{"formula": "θ-TaN", "case": "neutral H interstitial (H_i), 36-atom cell, N-rich", "xc": "MACE-MPA-0 (machine-learned potential)", "defect formation enthalpy ΔH_f [eV]": 0.5}